When interstitial H in As2SeS2 (P21/c) is calculated with DD-RSH-CAM, the transition level ε(+/-) measured from the VBM is 1.49 eV and the transition level ε(+/-) measured down from the CBM is 0.46 eV.
We ran r²SCAN with HSE06 band edges on Sn on Sb's site in YPtSb (F-43m) (remark: Its formation energy is below zero at every Fermi level, so either the crystal takes up this defect in bulk, or a competing phase that would limit it isn't listed) and found that its transition level ε(0/-) measured from the VBM is 0.01 eV and its transition level ε(0/-) measured down from the CBM is 0.78 eV.
We ran r²SCAN with HSE06 band edges on Zn vacancy in CdZn3S4 (P-43m) (in the growth that favours it most) and found that its E_f(q = +4, E_F = E_VBM) is 1.70 eV, its E_f(q = +3, E_F = E_VBM) is 1.48 eV, its E_f(q = +2, E_F = E_VBM) is 1.46 eV, its E_f(q = +1, E_F = E_VBM) is 2.25 eV, its E_f(q = 0, E_F = E_VBM) is 2.63 eV and its E_f(q = -1, E_F = E_VBM) is 3.23 eV.
We ran r²SCAN with HSE06 band edges on a Sr self-interstitial in strontium orthogermanate (P21/c) (in the growth that favours it most) (remark: further charges may be stable) and found that its E_f(q = +2, E_F = E_VBM) is -3.00 eV, its E_f(q = +1, E_F = E_VBM) is 1.66 eV and its E_f(q = 0, E_F = E_VBM) is 4.95 eV.
When the (010) face of barium zinc oxysulfide (Cmcm) (top layer S, then Ba, from the bulk band edges) is calculated with HSE06, the ionization energy is 6.23 eV.
We ran r2SCAN on D024 TiPt3 (P63/mmc) and found that its nearest-neighbour Pt–Pt distance is 2.77 angstrom and its shortest Ti–Pt distance is 2.77 angstrom.
We ran r²SCAN+rVV10 with HSE06 band edges on a F-for-O substitution in PdGeO4 (C2/m) (site 4i at 0.11 0 0.38, in equilibrium with the phases into which the crystal would decompose) and found that its formation energy (E_F = E_g/2) is 0.36 eV.
We ran r²SCAN+rVV10 on the (001) face of Ge2AsTe4 (C2/m) (top layer Te, then Ge) and found that its γ_surf is 0.36 J/m2.
We ran HSE06 on the (0001) face of In2HfF6 (P-3m1) (top layer In, then 3 F, from the bulk band edges) and found that its electron affinity is 2.83 eV.
When a C-for-P substitution in ordered ZnSn0.5Si0.5P2 (I-4) is calculated with r²SCAN with HSE06 band edges, the transition level ε(0/-) measured from the VBM is 0.04 eV and the transition level ε(0/-) measured down from the CBM is 1.91 eV.
We ran r2SCAN on a statistically disordered mixed crystal of In0.7Sc1.3Ge2O7 (C2/m) (remark: The cell didn't keep the structure that is given, since the atoms of one kind of site moved 0.09 Å together, so its values are those of a distorted form) and found that its ΔE_f is -2.44 eV/atom.
We ran HSE06 on a defect pair of a W-for-Hf substitution and a C-for-O substitution in baddeleyite-type hafnium oxide (remark: C_O–W_Hf can rearrange into a lower defect) and found that its metastable transition level ε(3+/2+) measured from the VBM is 2.15 eV, its metastable transition level ε(3+/2+) measured down from the CBM is 3.54 eV, its metastable transition level ε(2+/+) measured from the VBM is 2.54 eV, its metastable transition level ε(2+/+) measured down from the CBM is 3.15 eV, its metastable transition level ε(+/0) measured from the VBM is 1.93 eV and its metastable transition level ε(+/0) measured down from the CBM is 3.75 eV.
When a defect pair of a Ga-for-Mg substitution and a Ga-for-Mg substitution in periclase (magnesium oxide) is calculated with HSE06, the total spin moment for q = +2 is 0 Bohr magnetons, the total spin moment for q = 0 is 0 Bohr magnetons and the total spin moment for q = -2 is 0 Bohr magnetons.
We ran r²SCAN+U on the (110) face of VB2O4 (C2/c) (top layer O, then B) and found that its magnetization integrated within the sphere around each topmost V atom is 2.16 Bohr magnetons.
We ran r²SCAN with HSE06 band edges on a P-for-S substitution in Y4N2S3 (Pnnm) (site 4g at 0.3 0.8 0, in the growth that favours it most) and found that its formation energy (E_F = E_g/2) is 1.46 eV.
When a N-for-S substitution in CuZn2AlS4 (I-42m) is calculated with HSE06 (remark: further charges may be stable), the transition level ε(0/-) measured from the VBM is 0.63 eV and the transition level ε(0/-) measured down from the CBM is 2.45 eV.
We ran r²SCAN with HSE06 band edges on a La-for-Sr substitution in SrZnSn(PO4)2 (P-1) and found that its zero-phonon transition energy for hole capture by the q = 0 defect is 2.81 eV, its structural relaxation energy after a defect of charge 0 captures a hole is 1.47 eV, its avg. phonon energy (h⁺ capture at q = 0) is 43 meV, its lower-bound estimate of the Huang–Rhys parameter S for hole trapping in charge state 0 is 34.5, its classical hole capture barrier (q = 0) is 0.31 eV and its emission peak energy for radiative hole capture in charge state 0 is 1.34 eV.
We ran r2SCAN on the (30-1) face of LaY3S6 (P21/m) (top layer S, then 2 S) and found that its Δz of surface S (positive away from the slab center) is -0.13 angstrom.
When the (10-14) face of Ba2NF (R-3m) (top layer Ba, then NF) is calculated with r2SCAN, the γ_surf is 0.33 J/m2.
When an Au-on-Y antisite in Y3Au3Bi4 (I-43d) (in the growth that favours it most) is calculated with r²SCAN+rVV10 with HSE06 band edges (remark: further charges may be stable), the formation energy (E_F = E_g/2) is 1.68 eV.
We ran r2SCAN on the (100) face of Ca2TaN3 (Cmc21) (top layer Ca, then N) and found that its energy of the lowest unoccupied surface state below the CBM is 1.14 eV and its mean of the two principal surface stresses (tension positive) is 1.5 N/m.
When a defect pair of an O vacancy and a N-for-O substitution in rutile germanium dioxide is calculated with r2SCAN (remark: N_O–v_O(+4) may not be converged), the binding energy of the complex (positive = bound) for N(O)^{2+} + V(O)^{2+} -> (N(O)-V(O))^{4+} is 0.10 eV.
When a defect pair of a Ta-for-W substitution and a C-for-S substitution in 2H-tungsten disulfide is calculated with HSE06, the binding energy of the complex (positive = bound) for C(S)^{0} + Ta(W)^{-} -> (C(S)-Ta(W))^{-} is -0.21 eV and the binding energy of the complex (positive = bound) for C(S)^{-} + Ta(W)^{-} -> (C(S)-Ta(W))^{2-} is -0.81 eV.
When the (10-12) surface of CaCO3 (P321) (ending in O over CaCO, from the bulk band edges) is calculated with HSE06, the ionization energy is 7.48 eV.
We ran HSE06 on Se vacancy in Zn3Te2Se (Cc) and found that its transition level ε(2+/0) measured from the VBM is 0.95 eV, its transition level ε(2+/0) measured down from the CBM is 1.28 eV, its transition level ε(0/2-) measured from the VBM is 1.71 eV and its transition level ε(0/2-) measured down from the CBM is 0.52 eV.
We ran r2SCAN on the (010) surface of wolframite-type GaTaO4 (P2/c) (ending in 2 O over Ga) and found that its theoretical surface band gap is 3.95 eV.
When a La-for-Al substitution in α-alumina (R-3c) is calculated with PBE0, the transition level ε(2+/+) measured from the VBM is 0.74 eV and the transition level ε(+/0) measured from the VBM is 1.16 eV.
When interstitial H in Hg2CdZnS4 (I-42m) (in the growth that favours it most) is calculated with r²SCAN with HSE06 band edges, the formation energy (E_F = E_g/2) is 0.75 eV.
When interstitial H in Ag4HgGe2S7 (Cc) (in the growth that favours it most) is calculated with r²SCAN with HSE06 band edges (remark: further charges may be stable), the formation energy (E_F = E_g/2) is 0.95 eV.
We ran r²SCAN with HSE06 band edges on a Co-for-Sn substitution in alpha-PbO2-type tin dioxide (remark: further charges may be stable) and found that its transition level ε(2+/+) measured from the VBM is 0.78 eV, its transition level ε(2+/+) measured down from the CBM is 2.36 eV, its transition level ε(+/0) measured from the VBM is 1.28 eV, its transition level ε(+/0) measured down from the CBM is 1.85 eV, its transition level ε(0/-) measured from the VBM is 2.24 eV and its transition level ε(0/-) measured down from the CBM is 0.89 eV.
We ran r2SCAN on a defect pair of an O vacancy and a Si-for-Al substitution in rhombohedral lanthanum aluminate (R-3c) and found that its lowest energy found at a separation of 4.14 Å relative to the nearest-neighbor pair (charge state +3) is 0.19 eV, its lowest energy found at a separation of 4.34 Å relative to the nearest-neighbor pair (charge state +3) is 0.20 eV and its lowest energy found at a separation of 4.35 Å relative to the nearest-neighbor pair (charge state +3) is 0.19 eV.
When the (112) surface of tetragonal scheelite BiVO4 (I41/a) (ending in O over O) is calculated with r2SCAN, the Δz of surface O (positive away from the slab center) is -0.17 angstrom.